DFT results

4H-SiC, pair made of substitutional B on the Si site and substitutional B on the Si site, 4H polytype, charge 0, C1 symmetry, local vibrational mode: the 2nd highest of 4, mostly of atoms other than the defect's B and B, in a phonon gap / RPBE at r²SCAN's lattice (remark: its lab check passed, but had no case like this) / harmonic frequency: 715 cm-1